Simulation summary

DFT (PBEsol) run on Cu₇Al [Fm-3m, cubic], Al_Cu[0] (next to 2 Al and 10 Cu), 32-site supercell finished: density of electronic states g(E) within roughly 0.4 eV on either side of the Fermi level = 0.300 states/eV per atom
HSE06+D3 run on In₂TeS [R3m, rhombohedral], sheet, 1 monolayer finished: energy of cleavage = 0.19 J/m2
DFT (PBEsol) run on SrRhCoAs₂ [I-4m2, tetragonal] (remark: without LO-TO splitting) finished: highest optical phonon frequency at Γ = 275 cm-1
HSEsol run on Ca₂CuAu [Cmmm, orthorhombic] finished: atomic volume = 22.8 Å³/atom
DFT (PBEsol) run on α-molybdenum diboride [P6/mmm, hexagonal], Gd_Mo, site fraction 1/8 finished: ΔE_sub = -1.07 eV
DD-RSH-CAM run on tetragonal strontium titanate [I4/mcm, tetragonal], F_O (6-fold site), with 4.17% fluorine (remark: doubtful) finished: M_tot per cell = 0.250 μB, max. atomic spin moment ms = 0.034 μB
hybrid DFT (HSE06) run on NaCNS [Pnma, orthorhombic] finished: calculated bandgap energy = 5.37 eV
DFT (r2SCAN) run on LiCuAg₃Zn₄ [Imm2, orthorhombic] finished: density of electronic states g(E) within roughly 0.4 eV on either side of the Fermi level = 0.256 states/eV per atom, mixing enthalpy with respect to I4/mmm LiAg₄Zn₄ and I4/mmm LiCu₄Zn₄ = 19.57 meV/atom
DFT (PBEsol) run on La₃In₃Ga [P-1, triclinic], Nᵢ[0], 28-site supercell finished: density of electronic states g(E) within roughly 0.4 eV on either side of the Fermi level = 0.821 states/eV per atom
DFT (PBEsol) run on HfMn₄As₂ [P4₂/mnm, tetragonal], (100) face, thickness t = 6.9 Å (remark: doubtful) finished: calculated bandgap energy = 0.00 eV
DFT (PBEsol) run on PtSTe [P2₁/m, monoclinic] finished: unit-cell parameter a = 5.025 Å, unit-cell parameter b = 3.828 Å, cell parameter along the c axis = 6.585 Å
DFT (r2SCAN) run on MgZnO₂ [P3m1, trigonal], Ag_Mg (site 2 of 3), site fraction 1/9 finished: M_tot per cell = 1 μB, max. atomic spin moment ms = 0.380 μB
rVV10 run on hexagonal GaTe [P63/mmc], In substituting for Ga, 1 in 16 finished: unit-cell parameter a = 4.178 Å, cell parameter along the c axis = 16.95 Å, average distance from the dopant site to its 4 nearest neighbors = 2.801 Å, volume change per atom = 1.103 %
DFT (r2SCAN) run on AuAg₅ [P4/mmm, tetragonal], (110) face, thickness t = 8.1 Å finished: E_vac − EF = 4.25 eV
optB88-vdW run on Cs2BaZnCdS4 [Cm] finished: atomic volume = 30.8 Å³/atom
HISS run on Pb₃CdSnTe₅ [Cm, monoclinic], (010) face, thickness t = 9.0 Å finished: calculated minimum direct energy gap = 1.588 eV
DFT (r2SCAN) run on V2GaC [R3m], (11-20) surface, 8.7 Å film finished: density of electronic states g(E) within roughly 0.2 eV on either side of the Fermi level = 0.680 states/eV per atom
PBEsol+SOC run on BeLa3CrS7 [P63] (remark: not the ground state) finished: max. atomic spin moment ms = 2.811 μB, largest single-atom μ_orb (magnitude) = 0.016 μB
r²SCAN+SOC run on Hf₂GaC [R-3m, rhombohedral], (11-20) face, thickness t = 8.1 Å finished: E_vac − EF = 3.35 eV
hybrid DFT (HSE06) run on Zn₇S₆Te [R3m, rhombohedral], Va_S[0] (site 4 of 6), vs. pure elements, 42 atoms/cell (remark: doubtful: it includes the strain energy of another functional's geometry) finished: formation enthalpy = 3.95 eV
PET-OMat-S (machine-learned potential) run on Nb₄B₂SnGe [P-6m2, hexagonal], (11-20) face, thickness t = 4.9 Å finished: specific surface energy = 2.26 J/m2
DFT (PBEsol) run on PtPd5Ag4 [P4/mmm], (110) surface, 3.9 Å film finished: E_vac − EF = 5.05 eV
DFT (PBEsol) run on Zr₆MnSn₂ [P-62m, hexagonal], Va_Zr[0] (13-fold site), 27-site supercell finished: density of electronic states g(E) within roughly 0.4 eV on either side of the Fermi level = 1.042 states/eV per atom
DFT (LDA) run on VMo3Ge5Si3 [Pm] finished: density of electronic states g(E) within roughly 0.4 eV on either side of the Fermi level = 0.267 states/eV per atom